First-principles data

Calculations on GaN (wurtzite), Ca content 16.7% and Ti content 16.7% of cation sites (stress-free, single Ga32Ca8Ti8N48 special quasirandom structure, collective polarization reversal through the hexagonal-BN-like intermediate) with HSE06 on r2SCAN+rVV10 geometries yield a calculated band gap (at the transition state) of 2.0 eV.

Calculations on AlN (wurtzite), Ca content 16.7% and Ti content 16.7% of cation sites ((0001) film, equibiaxial strain -1%, one SQS realization, cell contents Al32Ca8Ti8N48) with LDA (remark: the same calculation in HSE06 missed its lab check) yield a calculated band gap (counting any defect levels) of 1.3 eV.

With HSE06 on r2SCAN+rVV10 geometries, we obtain for Ge-doped polar orthorhombic Hf0.5Zr0.5O2 (Pca2₁) with Ge on 6.25% of cation sites ((111) film under +2% biaxial strain, one quasirandom Hf15Zr15Ge2O64 supercell, lowest of the unconstrained polarization-reversal paths found, 32 f.u. reversed) a calculated band gap (at the transition state) of 5.7 eV.

With HSE06 on r2SCAN+rVV10 geometries, we obtain for Al-doped rocksalt Ga0.75Sc0.25N with 50% of the cation sites substituted (zero stress, one Al24Sc12Ga12N48 special quasirandom structure (SQS)) (remark: this method missed its lab check) a calculated band gap (counting any defect levels) of 3.2 eV.

With HSE06 on r2SCAN+rVV10 geometries, we obtain for antipolar orthorhombic (Pbca) HfO2 doped with 9.38 cat.% Mg, charge-compensated by oxygen vacancies on 4.69% of the O sites (zero stress, one Hf29Mg3O61 special quasirandom structure (SQS)) (remark: not checked against measurements) a calculated band gap (counting any defect levels) of 5.8 eV.

With r2SCAN+rVV10, we obtain for the 180° domain wall on (110) in tetragonal BaTiO3 (at -2.5% biaxial strain across the polar axis) (remark: not checked against measurements) a calculated band gap (of a single domain, on the supercell's k-mesh) of 2.3 eV, a calculated band gap (with the walls, on the supercell's k-mesh) of 2.3 eV, a valence band edge relative to a single domain's of 0.00 eV and a conduction band edge relative to a single domain's of -0.01 eV.

With HSE06 on r2SCAN+rVV10 geometries, we obtain for GaN (wurtzite), Zn content 16.7% and Hf content 16.7% of cation sites (zero stress, one Ga32Zn8Hf8N48 special quasirandom structure (SQS)) (remark: this method missed its lab check) a calculated band gap (counting any defect levels) of 2.5 eV.

Calculations on polar orthorhombic (Pca21) HfO2 with Mg on 3.12% of the cation sites and compensating vacancies on 1.56% of the O sites (biaxially strained (+1%) (001) film, single Hf31MgO63 SQS, coherent polarization reversal, O-crossing path through Pbcm (cation planes traversed)) with HSE06 on r2SCAN+rVV10 geometries yield a calculated band gap (at the transition state) of 5.0 eV.